We ran r2SCAN+rVV10 on Au1 Ba2 Li6 (P4mm) and found that its theoretical band gap E_g is 0.00 eV.
We ran DFT-HSE06 on O2 S1 Sc2 (P-3m1) and found that its theoretical band gap E_g is 3.19 eV.
When Ba1 S2 Sn1 (R-3m) is calculated with G0W0 with spin-orbit coupling, the theoretical band gap E_g is 2.16 eV. Measurements on Ba1 S2 Sn1 (monoclinic, P21/c) find a band gap of 2.4 eV.
When F4 H2 K2 Si1 (Imm2) is calculated with evGW0, the theoretical band gap E_g is 10.28 eV.
We ran DFT-r2SCAN on Ga1 Nb1 O6 Pb2 (R3) and found that its theoretical band gap E_g is 3.02 eV.
We ran DFT-HSE06 on I2 O3 Pb4 (C222) and found that its theoretical band gap E_g is 1.43 eV.
When MgGa2I8 (C2/m) is calculated with DFT-HSE06, the theoretical band gap E_g is 2.78 eV.
When CsBO2 (Cmc21) is calculated with DFT-r2SCAN, the theoretical band gap E_g is 4.20 eV.